With GGA-PBEsol, we obtain for monoclinic GeHf₂O₆ (C2, No. 5) a D_calc of 5.744 g/cc, an average nearest-neighbor distance of 1.838 Å, a lattice constant a of 9.381 Å, a cell parameter along the b axis of 6.153 Å, a unit-cell edge length c of 5.526 Å and a β angle of the conventional unit cell of 107.7 degrees.
Calculations on cubic Fe₂Hf (Fd3̄m, No. 227) (collinear AFM, moments changing sign from one (001) plane to the next) with GGA-PBEsol yield a D_calc of 12.29 g/cc and an average nearest-neighbor distance of 2.534 Å.
With GGA-PBEsol, we obtain for hexagonal InHgO₂ (P6₃/mmc, No. 194) a D_calc of 9.110 g/cc, an average nearest-neighbor distance of 2.215 Å, a lattice constant a of 3.287 Å, a unit-cell edge length c of 13.54 Å and an average distance from the Hg site to its 2 nearest neighbors of 2.296 Å.
Calculations on cubic MnAl (Pm3̄m, No. 221) with GGA-PBEsol (remark: not the ground state) yield a D_calc of 5.514 g/cc, an average nearest-neighbor distance of 2.521 Å, a lattice constant a of 2.911 Å and an average distance from the Al site to its 8 nearest neighbors of 2.521 Å. As measured, it has a = 2.98 Å (CsCl type). As measured, MnAl (τ (L1_0), P4/mmm) has a density of 5.2 g/cm³.
Calculations on hexagonal Co₄GeTi (P6̄m2, No. 187) with GGA-PBE yield a D_calc of 8.360 g/cc, an average nearest-neighbor distance of 2.387 Å, a lattice constant a of 4.049 Å, a unit-cell edge length c of 4.984 Å and an average distance from the Ti site to its 11 nearest neighbors of 2.536 Å.
With GGA-PBEsol, we obtain for cubic InMo₄S₈ (F4̄3m, No. 216) a D_calc of 5.316 g/cc, an average nearest-neighbor distance of 2.370 Å and a lattice constant a of 9.808 Å.
Calculations on Cu2O (Cmcm) with r2SCAN meta-GGA yield a D_calc of 6.060 g/cc, an average nearest-neighbor distance of 1.856 Å, a lattice constant a of 3.692 Å, a cell parameter along the b axis of 7.214 Å, a unit-cell edge length c of 5.889 Å and an average distance from the O site to its 5 nearest neighbors of 2.116 Å. In the lab, Cu2O (Pn-3m) shows a density of 6.04 g/cm³ (298 K).
With GGA-PBE, we obtain for Zr2Ge2PF (P4mm) a D_calc of 6.069 g/cc, an average nearest-neighbor distance of 2.613 Å, a lattice constant a of 3.634 Å, a unit-cell edge length c of 7.825 Å and an average distance from the F site to its 5 nearest neighbors of 2.668 Å.
Calculations on C15 HfV2 (Fd-3m) with GGA-PBE yield a D_calc of 9.452 g/cc, an average nearest-neighbor distance of 2.741 Å, a lattice constant a of 7.331 Å and an average distance from the Hf site to its 16 nearest neighbors of 3.073 Å. As measured, it has a density of 9.3 g/cm³ (Laves C15) and a = 7.4 Å (C15 Laves, 298 K).
Calculations on Mn3HgSTe3 (P3m1) with GGA-PBEsol yield a D_calc of 5.644 g/cc, an average nearest-neighbor distance of 2.589 Å, a lattice constant a of 4.340 Å, a unit-cell edge length c of 14.07 Å and a mean first-shell distance at the Mn site of 2.602 Å.
Calculations on trigonal InScYN₃ (P3m1, No. 156) with GGA-PBE yield a D_calc of 6.149 g/cc, an average nearest-neighbor distance of 2.332 Å, a lattice constant a of 3.357 Å, a unit-cell edge length c of 8.045 Å and an average distance from the In site to its 6 nearest neighbors of 2.371 Å.
Calculations on orthorhombic ZnHgCdSe₃ (Imm2, No. 44) with DFT-LDA yield a D_calc of 6.651 g/cc, an average nearest-neighbor distance of 2.524 Å, a lattice constant a of 4.149 Å, a cell parameter along the b axis of 4.155 Å, a unit-cell edge length c of 17.82 Å and an average distance from the Se site to its 4 nearest neighbors of 2.555 Å.
With GGA-PBEsol, we obtain for trigonal Ga₃NP₂ (P3m1, No. 156) a D_calc of 4.616 g/cc, an average nearest-neighbor distance of 2.153 Å, a lattice constant a of 3.639 Å, a unit-cell edge length c of 8.943 Å and a mean first-shell distance at the Ga site of 2.218 Å.
With DFT-LDA, we obtain for CaF2-type cobalt disilicide a D_calc of 5.177 g/cc, an average nearest-neighbor distance of 2.289 Å, a lattice constant a of 5.286 Å and an average distance from the Co site to its 8 nearest neighbors of 2.289 Å. In the lab, it shows a density of 4.95 g/cm³ (cubic) and a = 5.364 Å (cubic).
With GGA-PBEsol, we obtain for tetragonal WSO₆ (P4/mmm, No. 123) a D_calc of 5.755 g/cc, an average nearest-neighbor distance of 1.692 Å, a lattice constant a of 4.939 Å, a unit-cell edge length c of 3.690 Å and an average distance from the S site to its 6 nearest neighbors of 1.682 Å.
With GGA-PBEsol, we obtain for cubic Sn₂Ag (Fm3̄m, No. 225) a D_calc of 7.698 g/cc, an average nearest-neighbor distance of 2.892 Å, a lattice constant a of 6.679 Å and an average distance from the Ag site to its 8 nearest neighbors of 2.892 Å.
Calculations on hexagonal SiGe (P6₃/mmc, No. 194) with GGA-PBE yield a D_calc of 4.552 g/cc, an average nearest-neighbor distance of 2.642 Å, a lattice constant a of 3.828 Å, a unit-cell edge length c of 5.790 Å and a smallest separation between any silicon atom and another atom of 2.642 Å.
With GGA-PBEsol, we obtain for PbSi3Ge4 (P-4m2) a D_calc of 5.130 g/cc, an average nearest-neighbor distance of 2.455 Å, a lattice constant a of 4.036 Å, a unit-cell edge length c of 11.56 Å and an average distance from the Pb site to its 4 nearest neighbors of 2.651 Å.
Calculations on cubic Hf₂BaSrO₆ (Fm3̄m, No. 225) with GGA-PBE yield a D_calc of 7.782 g/cc, an average nearest-neighbor distance of 2.256 Å, a lattice constant a of 8.333 Å and an average distance from the Hf site to its 6 nearest neighbors of 2.083 Å.
With GGA-PBE, we obtain for InBN2 (I-42d) a D_calc of 6.498 g/cc, an average nearest-neighbor distance of 1.763 Å, a lattice constant a of 4.533 Å, a unit-cell edge length c of 7.643 Å and an average distance from the B site to its 4 nearest neighbors of 1.622 Å.
Calculations on AlIn3P4 (P-43m) with GGA-PBE yield a D_calc of 4.135 g/cc, an average nearest-neighbor distance of 2.469 Å, a lattice constant a of 5.837 Å and an average distance from the P site to its 4 nearest neighbors of 2.530 Å.
Calculations on orthorhombic LaPt₂GePb (Pmm2, No. 25) with GGA-PBEsol yield a D_calc of 12.54 g/cc, an average nearest-neighbor distance of 2.714 Å, a lattice constant a of 4.444 Å, a cell parameter along the b axis of 4.459 Å, a unit-cell edge length c of 10.81 Å and a mean first-shell distance at the Pb site of 2.703 Å.
With GGA-PBEsol, we obtain for Ge2AlTaO6 (Fm-3m) a D_calc of 6.653 g/cc, an average nearest-neighbor distance of 2.043 Å, a lattice constant a of 7.654 Å and an average distance from the Ge site to its 12 nearest neighbors of 2.707 Å.
With GGA-PBEsol, we obtain for hexagonal TaGe (P6₃/mmc, No. 194) (relaxed at 4 GPa from wurtzite) a D_calc of 10.13 g/cc, an average nearest-neighbor distance of 2.506 Å and a smallest separation between any tantalum atom and another atom of 2.506 Å.
With GGA-PBE, we obtain for hexagonal AlTa₆SiC₄ (P6̄m2, No. 187) a D_calc of 12.48 g/cc, an average nearest-neighbor distance of 2.297 Å, a lattice constant a of 3.123 Å, a unit-cell edge length c of 18.73 Å and a mean first-shell distance at the Ta site of 2.213 Å.
Calculations on rhombohedral CoCu₃N (R3m, No. 160) with GGA-PBE yield a D_calc of 7.529 g/cc, an average nearest-neighbor distance of 1.795 Å, a lattice constant a of 5.407 Å, a unit-cell edge length c of 6.889 Å and a mean first-shell distance at the Cu site of 1.862 Å.
With GGA-PBE, we obtain for orthorhombic Nb₂VZrHfN₅ (Imm2, No. 44) a D_calc of 8.759 g/cc, an average nearest-neighbor distance of 2.183 Å, a lattice constant a of 3.127 Å, a cell parameter along the b axis of 4.437 Å, a unit-cell edge length c of 15.76 Å and an average distance from the V site to its 6 nearest neighbors of 2.184 Å.
Calculations on tetragonal V₂AgSb₃ (P4̄m2, No. 115) with GGA-PBEsol yield a D_calc of 8.338 g/cc, an average nearest-neighbor distance of 2.769 Å, a lattice constant a of 3.781 Å, a unit-cell edge length c of 8.012 Å and an average distance from the V site to its 9 nearest neighbors of 2.838 Å.
Calculations on orthorhombic TiMoHfN₃ (Imm2, No. 44) with GGA-PBE yield a D_calc of 9.552 g/cc, an average nearest-neighbor distance of 2.153 Å, a lattice constant a of 3.081 Å, a cell parameter along the b axis of 4.372 Å, a unit-cell edge length c of 9.405 Å and an average distance from the Mo site to its 6 nearest neighbors of 2.226 Å.
Calculations on MgCrF4 (Cmmm) with GGA-PBE yield a D_calc of 3.458 g/cc, an average nearest-neighbor distance of 1.995 Å, a lattice constant a of 6.596 Å, a cell parameter along the b axis of 6.763 Å, a unit-cell edge length c of 3.278 Å and an average distance from the Cr site to its 6 nearest neighbors of 2.112 Å.
With GGA-PBE, we obtain for SrPbO3 (Pm-3m) a D_calc of 7.211 g/cc, an average nearest-neighbor distance of 2.323 Å, a lattice constant a of 4.290 Å and a smallest separation between any lead atom and another atom of 2.145 Å. As measured, SrPbO3 (perovskite, Pnma) has a density of 7.828 g/cm³ (from unit-cell volume).
With GGA-PBE, we obtain for monoclinic Pb₃Si₃P₈ (Pm, No. 6) a D_calc of 4.458 g/cc, an average nearest-neighbor distance of 2.406 Å, a lattice constant a of 8.787 Å, a cell parameter along the b axis of 3.387 Å, a unit-cell edge length c of 11.98 Å and a β angle of the conventional unit cell of 94.73 degrees.